With transition-state theory on optB88-vdW//r2SCAN+rVV10, we obtain for the reaction Si(nBu)(OH)3 → C4H11O3Si* + H* (by O-H scission; Si(nBu)(OH)3 = butyltrihydroxysilane) on bare Ru(0001) (1.01 nm² cell, gas at 10 Pa) (remark: r2SCAN+rVV10 missed its lab check on sticking probabilities; assumes that the H is carried off; with estimated vibrations) a log10 of the net rate per site in s⁻¹ at 150 °C, for this reaction in the absence of competing ones of 4.3, a log10 of the net rate per site in s⁻¹ at 250 °C, for this reaction in the absence of competing ones of 4.3, a log10 of the net rate per site in s⁻¹ at 350 °C, for this reaction in the absence of competing ones of 4.3 and a log10 of the net rate per site in s⁻¹ at 450 °C, for this reaction in the absence of competing ones of 4.2. With RPBE//r2SCAN+rVV10, we obtain for the reaction OH(surface) + 1/2 Cl2(g) → Cl(surface) + 1/2 O2(g) + 1/2 H2(g) on a-Al₂O₃ with surface OH (rearranged structure) after OH → Cl exchange at 3.6 sites/nm² (surface area of 1.11 nm² per cell) (remark: not checked against measurements; a rebuilt layer, which a real surface needn't reach; one patch of a glass that a learned potential made) a ΔEr averaged over coverage from 0 to this value of 1.34 eV.